Computed values

Crystal	Case	Functional	Remark	Result
aqueous oxidation of the Ge-Ge bond of GeH(GeH3)(SiH3)-GeH3 (a cluster model of SiGe) by peracetic acid	one-step oxidation pathway at c_etchant = 1 M, model with 3 additional explicit H₂O	ωB97M-V/SMD//B3LYP-D4	this method missed its lab check; probably too high, as this functional overestimates saddles with a long O-O bond	electronic energy of the transition state relative to the separated reactants (2 Ge-O bonds form, Ge-Ge breaks and O-O breaks) 100.1 kJ/mol
cleavage of the Si–O bond in Si(CH3)3-OH, a molecular model of low-k organosilicate glass, by aqueous H3PO4	with 3 extra water molecules treated explicitly, 1 mol L⁻¹ etchant, direct pathway involving no adduct	ωB97M-V/SMD//B3LYP-D4	this method missed its lab check; a structure keeps a stray imaginary mode	electronic energy of the transition state relative to the separated reactants (Si-O forms and Si-O breaks) 33.8 kJ/mol
the aqueous cleavage of the Hf-O bond of HfF3-OSi(OH)3 (a cluster model of a silicate of Hf) by water	3 further explicit waters, in pure water, hydrolysis	ωB97M-V/SMD//B3LYP-D4	this method missed its lab check; no saddle was found, so a constrained structure stands in for it; includes the metal's uptake of water; the metal may hold too few waters; forms with a further bridge, which can be much lower, were left out	transition-state electronic energy for Hf–O bond cleavage relative to separated reactants -76.5 kJ/mol
aqueous oxidation of the Ge-Ge bond of GeH2(GeH3)-GeH3 (a cluster model of germanium) by H2O2 with HF	one-step oxidation mechanism, with 3 additional explicit waters, etchant as a preformed complex at 1 M	ωB97M-V/SMD//B3LYP-D4	this method missed its lab check; probably too high, as this functional overestimates saddles with a long O-O bond	electronic energy of the transition state relative to the separated reactants (2 Ge-O bonds form, Ge-Ge breaks, O-O breaks and H transfer) 125.5 kJ/mol
the aqueous oxidation of the Ge-H bond of GeH(SiH3)2-H (a cluster model of SiGe) by H2O2	3 further explicit waters, etchant at 1 mol/L, one-step oxidation	ωB97M-V/SMD//B3LYP-D4	this method missed its lab check; probably too high, as this functional overestimates saddles with a long O-O bond	electronic energy of the transition state relative to the separated reactants (Ge-O forms, H-O forms, Ge-H breaks, O-O breaks and 4 H transfers) 123.8 kJ/mol